First-principles data

- Zn6AuPdIr4 in No. 139, under uniaxial strain of +2% in the [001] direction, other dimensions fixed: r²SCAN (remark: without LO-TO splitting) highest Γ-point phonon frequency 228 cm^-1
- Mg2CdSe2Te in Cmc21: WC mean atomic volume 29 Å³ per atom
- Zr3Ta in No. 25: WC D(E) averaged from about 0.2 eV below to about 0.2 eV above EF 1.142 states/eV per atom, mean Fermi velocity ⟨vF⟩ 3.406 10⁵ m/s
- ordered Zr4Zn0.5Cd0.5Ga in No. 89: HSE06 bulk modulus K 105 GPa
- Al2CuO4 in No. 227: r²SCAN magnetic moment 0.1 μB per atom
- RhLa2Se in No. 166: HSE06 D(E) averaged from about 0.2 eV below to about 0.2 eV above EF 0.539 states/eV per atom, mean Fermi velocity ⟨vF⟩ 4.803 10⁵ m/s
- TiMo2AlC2 in P63/mmc: LDA (remark: doubtful: it includes the strain energy of another functional's geometry) heat of formation -0.5 eV per atom
- V2Ti2C3N in No. 65: PBEsol lowest q = 0 optical phonon frequency ν_opt (minus sign if imaginary) 189.7 cm^-1
- ordered AlP0.75As0.25 in No. 121, ε_[001] = +1.2%, uniaxial: r²SCAN lattice parameter a 5.501 Å, lattice parameter c 11.17 Å, mass per unit volume 2.708 g/cm^3, ⟨dNN⟩ 2.384 Å, shortest P nearest-neighbour distance 2.372 Å, longest P bond length in the first coordination shell 2.382 Å
- Al5N2P2Sb in No. 160, ε_[11-20] = +0.75%, uniaxial: r²SCAN lowest q = 0 optical phonon frequency ν_opt (minus sign if imaginary) 51.98 cm^-1
- ordered Mg0.5Hg0.5S0.25Te0.75 in No. 25: HSE06 computed minimum direct band gap 1.155 eV
- Pt2PdMnO6 in No. 65: HSE06 (remark: not the ground state) max. atomic spin moment ms 4.484 Bohr magnetons, energy relative to the composition-weighted average of MnPt3O6 and MnPd3O6 in their Cmmm forms -59.77 meV atom⁻¹
- La2AgMg in Amm2, on the lattice of Sr2AgMg: PBEsol D(E) averaged from about 0.2 eV below to about 0.2 eV above EF 1.845 states/eV per atom, mean Fermi velocity ⟨vF⟩ 1.695 10⁵ m/s
- TiSi5C6 in No. 156: GFN1-xTB (tight binding) harmonic average of the effective mass of holes over crystal directions 1.309 m₀, G_Hill 101.3 GPa, modulus of elasticity (Hill average) 258.8 GPa, single-crystal elastic constant C11 370.8 GPa, single-crystal elastic constant C12 131.1 GPa
- SnMgAs2 in No. 33: r²SCAN+D3(BJ) mean atomic volume 27 Å³ per atom
- AlGaBP3 in No. 20: DD-RSH-CAM computed minimum direct band gap 2.150 eV